First-principles data

the Bethe-Salpeter equation for an X-ray absorption spectrum (on r2SCAN's bands) run on Bi₃O₂S₃ (space group I4/mmm, No. 139) (remark: at one of S's 3 sites) finished: BSE-calculated cross-section σ at the first peak of the sulfur K-edge NEXAFS spectrum = 0.22 Mb
r²SCAN run on CaCo2Ga3 (space group Cmcm) finished: mass density = 6.20 g/cm^3, E_hull (compound itself excluded from the hull) = 25 meV atom⁻¹, cohesive energy Ec = 3.68 eV per atom, DOS(EF) = 0.52 per eV per atom